Simulation summary

[RPBE//rev-vdW-DF2] the reaction SiCl2I2* → SiClI2* + Cl* on Si-terminated NbSi2(10-12) (remark: only an estimate, as no saddle converged): transition-state energy referenced to the vapour-phase reactant = 0.61 eV
[r2SCAN+rVV10] bare W(110), (diisopropylamino)silane adsorbed on a full inhibitor layer of (dimethylamino)trimethylsilane (bound by SiMe3(NMe2) → SiC5H14N* + ½ H2; 2.0 per nm²), 1.48 nm² cell (remark: not checked against measurements; the inhibitors move aside, over an unknown barrier): adsorption energy for molecular (undissociated) adsorption, negative if favourable = -1.32 eV
[transition-state theory on CCSD(T)//PBE0-D3(BJ) with Lindemann falloff] gas-phase reaction Nb(CH3O)5 → Nb(CH3O)3(HCHO) + CH3OH (remark: the same calculation in ωB97M-V missed its lab check on main-group rates): lg(k/s⁻¹) at 300 °C in 100 Pa of N₂ = -3.8
[ωB97M-V without VV10//ωB97X-D3(BJ)] gaseous MgEt(OH), name: ethyl(hydroxo)magnesium: permanent dipole moment (PDM) = 0.11 D
[RPBE on r2SCAN geometries] CTa in #225, interstitial titanium (Tiᵢ) diffusion (remark: not checked against measurements): barrier to long-range 3D migration = 0.64 eV, highest saddle-point energy along the Ti diffusion path relative to bulk Ti = 9.45 eV
[RPBE on rescaled rev-vdW-DF2 geometries] inward migration of hydrogen at the Ni/Si-terminated (010) surface of NiSi, axes b < a < c, 1.7 H atoms/nm², from its most stable site up to 2.15 Å deep to that 2.15 to 4.3 Å deep (remark: not checked against measurements): overall barrier height excluding zero-point energy = 0.35 eV
[PBEsol ΔSCF on r2SCAN+rVV10 geometries] bare AlN(10-10), Si atom (bonded to 3 C and Cl) of intact adsorbed SiMe3Cl, coverage 1.08 per nm² (remark: its lab check passed, but had no case like this; at best metastable, as a reacted form is lower): BE(Si 2p3/2) relative to E_vac of the surface prior to adsorption (single-line experimental calibration) = 106.76 eV
[ωB97X-D3(BJ)] gaseous Zn(NMe2), name: (dimethylamido)zinc: d(Zn–N) = 1.859 Å